We ran vdW-DF-C09 on a neutral Cs monovacancy (VCs) in CsKS (P4/nmm, tetragonal) (vs. pure elements, 24 atoms/cell) (remark: doubtful: it includes the strain energy of another functional's geometry) and found that its defect formation enthalpy ΔHf is 3.54 eV. We ran LDA on a neutral O interstitial defect (Oᵢ) in In₂AsSb (Pmc2₁, orthorhombic) (vs. pure elements, 32 atoms/cell) (remark: doubtful: it includes the strain energy of another functional's geometry) and found that its defect formation enthalpy ΔHf is -1.27 eV.